TlPO3 [P21/c]
functional: DFT (r2SCAN)
cell volume per atom: 16 Å3/atom

In$_2$Te$_3$ [R-3c, #167], (0001) facet, 10.0 Å thick
functional: DFT (r2SCAN)
electron affinity (EA): 5.3 eV

AgBiOSe [P4/nmm, #129], neutral native Ag interstitial, 32-site supercell
functional: DFT (r2SCAN)
maximum atomic displacement in the host lattice: 1.608 Å

CdSiP$_2$ chalcopyrite, (110) facet, 14.0 Å thick
functional: hybrid DFT (HSE06)
surface energy per unit area: 0.8 J m⁻²

Na$_2$CdGeO$_4$ [I-4, #82], (100) facet, 7.7 Å thick
functional: DFT (r2SCAN)
electron affinity (EA): 4.2 eV

La$_3$MnGa$_3$Ge$_2$ [P-62m, #189], (10-10) facet, 6.2 Å thick
functional: hybrid DFT (HSE06)
remark: not the ground state
density of states within about 0.2 eV of the Fermi energy: 0.329 states/eV per atom
spin polarisation near the Fermi level: -20.59 %
maximum local spin moment: 4.077 Bohr magnetons

CaPtSn [P-62m], (10-10) surface, 19.1 Å film
functional: DFT (r2SCAN)
workfunction: 3.0 eV

LaCuGa [P-62m]
functional: BEEF-vdW
remark: doubtful: it includes the strain energy of another functional's geometry
heat of formation: -0.4 eV/atom